DFT results

When an interstitial Ti atom (Ti(i)) in cubic ordered InAs0.25P0.75 [P-43m] (chemically ordered alloy) is calculated with hybrid DFT (HSE06), the nearest-neighbor Ti-P distance (charge state +4) is 2.41 Å, the nearest-neighbor Ti-P distance (charge state +3) is 2.45 Å and the nearest-neighbor Ti-P distance (charge state +2) is 2.50 Å.